Computed values

A surface N atom (bonded to 2 H and Si, and to Sn of the adsorbate; donating 2 H bonds to N; 0.9 Å below the adsorbate-free surface's top heavy atom) beside intact adsorbed Sn(NMe2)4 on NH2/NH-terminated a-Si3N4 (4.3 NH2 nm⁻², 4.3 NH nm⁻²) (adsorption density 0.86 nm⁻²) was studied in r2SCAN+rVV10 (remark: one small patch, and a learned potential made the glass; the surface is metastable, as it has a lower form; partly dissociated, with a bond stretched by over 18%; a bond of the surface opens), where its N-H bond length (min) equals 1.03 Å, its longest N–H bond length equals 1.05 Å, its interatomic distance between bonded N and Si atoms equals 1.78 Å, its N–Sn bond length to the adsorbate equals 2.25 Å and its d_min(H···N) as H-bond donor equals 1.78 Å.